Calculated properties

With r2SCAN, we obtain for Zr3Pr2O8Cl2 (space group Pbcn) a density of 5.07 g/cc and an E_compound − E_competing phases of 97 meV per atom.

In the lab, Rh5Si3 (Pbam) shows a density of 9.562 g/cm³ (X-ray). With PBEsol, we obtain for Rh5Si3 (space group Pbam) a density of 9.56 g/cc, an E_compound − E_competing phases of 17 meV per atom and an electronic density of states at the Fermi level N(EF) of 0.55 per eV per atom.

With r²SCAN+U+rVV10, we obtain for Sr2NiMoO6 (space group I4/m) a density of 5.86 g/cc and an E_compound − E_competing phases of -32 meV per atom.

With r2SCAN, we obtain for GaLaOS2 (space group Pbcm) a density of 5.16 g/cc, an E_compound − E_competing phases of 13 meV per atom and a cohesive energy Ec of 5.26 eV atom⁻¹.

In the lab, HfAl2 (P63/mmc) shows a density of 7.532 g/cm³ (X-ray). Calculations on HfAl2 (space group Fd-3m) with r2SCAN yield a density of 7.52 g/cc, an E_compound − E_competing phases of -47 meV per atom, a cohesive energy Ec of 5.02 eV atom⁻¹ and an electronic density of states at the Fermi level N(EF) of 0.23 per eV per atom.

Experimentally, ZrSe2 (P-3m1) has a density of 5.47 g/cm³. With rev-vdW-DF2, we obtain for CdI2-type ZrSe2 a density of 5.48 g/cc and an E_compound − E_competing phases of -90 meV per atom.

Calculations on Zr5C3N2 (space group R-3m) with r²SCAN+rVV10 yield a density of 6.85 g/cc, an E_compound − E_competing phases of 8 meV per atom, a cohesive energy Ec of 7.74 eV atom⁻¹ and an electronic density of states at the Fermi level N(EF) of 0.20 per eV per atom.

In experiments on Sm2S3 (Pnma), the density is 5.87 g/cm³ (type A). With r2SCAN, we obtain for alpha-Sm2S3 a density of 5.73 g/cc and an E_compound − E_competing phases of -47 meV per atom.

Experimentally, CaGeO3 (Pnma) has a density of 5.17 g/cm³ (perovskite). Calculations on CaGeO3 perovskite (space group Pnma) with r2SCAN yield a density of 5.15 g/cc, an E_compound − E_competing phases of 65 meV per atom and a cohesive energy Ec of 5.37 eV atom⁻¹.

Calculations on Ca7GeRu16O48 (space group Cm) with r2SCAN yield a density of 5.04 g/cc and a cohesive energy Ec of 5.13 eV atom⁻¹.

Calculations on ordered Ba0.5Ca0.5O2 (space group P-1) with r2SCAN yield a density of 4.42 g/cc, an E_compound − E_competing phases of 73 meV per atom and a cohesive energy Ec of 4.61 eV atom⁻¹.

With LDA, we obtain for full-Heusler GaZrNi2 a density of 8.67 g/cc, an E_compound − E_competing phases of 61 meV per atom and an electronic density of states at the Fermi level N(EF) of 0.82 per eV per atom.

Calculations on Zn15Rh2La2 (space group C2/m) with r2SCAN yield a density of 7.82 g/cc, an E_compound − E_competing phases of 14 meV per atom, a cohesive energy Ec of 2.51 eV atom⁻¹ and an electronic density of states at the Fermi level N(EF) of 0.40 per eV per atom.

Calculations on Lu4SiS3 (space group I4/mmm) with PBEsol yield a density of 8.71 g/cc, an E_compound − E_competing phases of -16 meV per atom and an electronic density of states at the Fermi level N(EF) of 0.29 per eV per atom.

Calculations on SnCrAsO6 (space group P42nm) with r²SCAN+U yield a density of 6.10 g/cc and an E_compound − E_competing phases of 28 meV per atom.

With r2SCAN, we obtain for PtScGe (space group Pnma) a density of 9.97 g/cc, an E_compound − E_competing phases of -90 meV per atom, a cohesive energy Ec of 5.68 eV atom⁻¹ and an electronic density of states at the Fermi level N(EF) of 0.37 per eV per atom.

Calculations on PdBaP2O7 (space group P-1) with r2SCAN yield a density of 4.34 g/cc, an E_compound − E_competing phases of 105 meV per atom and a cohesive energy Ec of 5.25 eV atom⁻¹.

With r²SCAN+rVV10, we obtain for Ga2TeSe2 (space group I41md) a density of 4.98 g/cc, an E_compound − E_competing phases of -10 meV per atom and a cohesive energy Ec of 3.38 eV atom⁻¹.

With r2SCAN, we obtain for Cd5Sc (space group Cmmm) a density of 7.89 g/cc, an E_compound − E_competing phases of 11 meV per atom, a cohesive energy Ec of 1.72 eV atom⁻¹ and an electronic density of states at the Fermi level N(EF) of 0.46 per eV per atom.

With PBEsol, we obtain for Ga2CuBa3 (space group C2/c) a density of 5.39 g/cc, an E_compound − E_competing phases of 21 meV per atom and an electronic density of states at the Fermi level N(EF) of 0.69 per eV per atom.

Calculations on Al6MnLu17O36 (space group P1) with r2SCAN yield a density of 8.51 g/cc, an E_compound − E_competing phases of 50 meV per atom and a cohesive energy Ec of 6.96 eV atom⁻¹.

As measured, MoF3 (R-3c) has a density of 4.64 g/cm³ (hexagonal, 298 K). Calculations on MoF3 (space group R-3c) with r2SCAN yield a density of 4.47 g/cc, an E_compound − E_competing phases of -123 meV per atom and a cohesive energy Ec of 4.66 eV atom⁻¹.

Calculations on BiNiHf (space group Pmma) with r²SCAN+rVV10 yield a density of 11.33 g/cc, an E_compound − E_competing phases of -36 meV per atom, a cohesive energy Ec of 5.11 eV atom⁻¹ and an electronic density of states at the Fermi level N(EF) of 0.51 per eV per atom.

With r2SCAN, we obtain for HfTi2C3 (space group Immm) a density of 7.83 g/cc, an E_compound − E_competing phases of 49 meV per atom, a cohesive energy Ec of 7.40 eV atom⁻¹ and an electronic density of states at the Fermi level N(EF) of 0.13 per eV per atom.